First-principles data

Crystal  System  Theory  Remark  Result
Al$_{2}$O$_{3}$ (amorphous, 7.2 surface F per nm²)  surface F atom (bonded to 2 Al; 2.4 Å below the adsorbate-free surface's top heavy atom) beside intact adsorbed BCl3, surface coverage 0.90 nm⁻²  r2SCAN ΔSCF on r2SCAN+rVV10 geometries  its lab check passed, but had no case like this; one small patch, and a learned potential made the glass; the surface is metastable, as it has a lower form; partly dissociated, with a bond stretched by over 18%; at best metastable, as a reacted form is lower; a bond of the surface opens  F 1s binding energy (referenced to the vacuum level of the adsorbate-free surface, calibrated to one measured line) 693.08 eV
α-cristobalite SiO$_{2}$(101) with OSiMe3 and OH coverages of 2.4 and 2.4 nm⁻²  F atom (bonded to Si of the surface; one of 2 alike) of reacted ClF3 (split into CH3Cl (with CH3 from the slab, with no bond to the surface), CH3F (with CH3 from the slab, with no bond to the surface) and 2 × F (on Si)), surface coverage 0.61 nm⁻²  r2SCAN ΔSCF on r2SCAN+rVV10 geometries  its lab check passed, but had no case like this; one of several forms of this termination; other products may be lower  F 1s binding energy (referenced to the vacuum level of the adsorbate-free surface, calibrated to one measured line) 690.99 eV
CoSi$_{2}$(111) (bare, Si-Co-Si termination)  F atom (bonded to Si; one of 2 alike) of intact adsorbed SiF2, surface coverage 0.91 nm⁻²  PBEsol ΔSCF on r2SCAN+rVV10 geometries  its lab check passed, but had no case like this  F 1s binding energy (referenced to the Fermi level, calibrated to one measured line) 685.68 eV
amorphous HfO2 with 6.7 OH per nm²  F atom (bonded to Xe, and to Hf of the surface) of intact adsorbed XeF2, coverage 0.84 per nm²  HSE06 ΔSCF on r2SCAN+rVV10 geometries  its lab check passed, but had no case like this; one small patch, and a learned potential made the glass; at best metastable, as a reacted form is lower; less sure, as electrons probably drifted into a level that the hole pulls down  F 1s binding energy (referenced to the vacuum level of the adsorbate-free surface, calibrated to one measured line) 690.26 eV
bare Ru(0001) surface  F atom (bonded to Ta; F-Ta 1.88 Å) of intact adsorbed TaF5, surface coverage 0.99 nm⁻²  PBEsol ΔSCF on r2SCAN+rVV10 geometries  its lab check passed, but had no case like this; a charge-transfer final state, so the main line may lie higher  F 1s binding energy (referenced to the Fermi level, calibrated to one measured line) 684.06 eV
bare monoclinic ZrO2(-111)  F atom (in F3Si; bonded to Si; one of 2 alike) of reacted SiF4 (split into F3Si (on O and Zr) and F (on Zr)), coverage 0.75 per nm²  PBEsol ΔSCF on r2SCAN+rVV10 geometries  its lab check passed, but had no case like this; other products may be lower  F 1s binding energy (referenced to the vacuum level of the adsorbate-free surface, calibrated to one measured line) 692.49 eV
TiN(111) with a complete O monolayer at the would-be N positions and 1/3 ML of H bound to O  F atom (bonded to Ti of the surface; one of 2 alike) of reacted F2 (split into 2 × F (on Ti)), surface coverage 1.08 nm⁻²  r2SCAN ΔSCF on r2SCAN+rVV10 geometries  its lab check passed, but had no case like this; an idealized termination; other products may be lower  F 1s binding energy (referenced to the Fermi level, calibrated to one measured line) 684.76 eV
Si(111), with one H on each top Si atom  F atom (bonded to Si of the surface) of reacted NF3 (split into F2N (on Si) and F (on Si)), coverage 0.87 per nm²  HSE06 ΔSCF on r2SCAN+rVV10 geometries  other products may be lower  F 1s binding energy (referenced to the vacuum level of the adsorbate-free surface, calibrated to one measured line) 690.32 eV
bare Mo(110) surface  F atom (bonded to Mo, and to Mo of the surface; F-Mo 2.14 Å, F-surface Mo 2.03 Å; one of 2 alike) of intact adsorbed MoF6, surface coverage 0.89 nm⁻²  r2SCAN ΔSCF on r2SCAN+rVV10 geometries  its lab check passed, but had no case like this; at best metastable, as a reacted form is lower  F 1s binding energy (referenced to the Fermi level, calibrated to one measured line) 684.29 eV
clean NiAl(110)  F atom (in C4F4; bonded to C; F-C 1.31 Å; one of 2 alike) of reacted hexafluorobutadiene (split into 2 × F (on Al) and C4F4 (on Al and Ni)), surface coverage 1.08 nm⁻²  PBEsol ΔSCF on r2SCAN+rVV10 geometries  its lab check passed, but had no case like this; other products may be lower  F 1s binding energy (referenced to the Fermi level, calibrated to one measured line) 687.46 eV
fluorinated bixbyite In$_{2}$O$_{3}$(111) surface (3.4 bridging F/nm²)  surface F atom (bonded to 2 In; level with the surface's top heavy atom; one of 3 alike)  r2SCAN ΔSCF on r2SCAN+rVV10 geometries  its lab check passed, but had no case like this  E$_{B}$(F 1s) (E$_{vac}$ = 0, calibrated to one experimental line) 689.28 eV
clean RuAl(110)  F atom (bonded to W, and to Al of the surface; F-W 2.18 Å, F-surface Al 1.86 Å; one of 2 alike) of intact adsorbed WF6, surface coverage 1.00 nm⁻²  PBEsol ΔSCF on r2SCAN+rVV10 geometries  its lab check passed, but had no case like this; partly dissociated, with a bond stretched by over 18%; at best metastable, as a reacted form is lower  F 1s binding energy (referenced to the Fermi level, calibrated to one measured line) 684.60 eV